{"compound": "hafnium titanium gallium nitride (HfTi3Ga2N2)", "space_group": "P3m1", "method": "SevenNet-0 (machine-learned potential)", "frequency of the lowest Γ-point optical mode (negative values denote imaginary frequencies) [cm^-1]": 52.77}
{"compound": "TaInSeCl4", "space_group": "C2", "method": "r2SCAN meta-GGA", "density [g cm⁻³]": 4.234, "mean nearest-neighbour (NN) spacing [Å]": 2.456, "cell parameter a [Å]": 11.50, "b [Å]": 5.862, "lattice parameter c [Å]": 6.738, "conventional-cell β [degrees]": 116.9}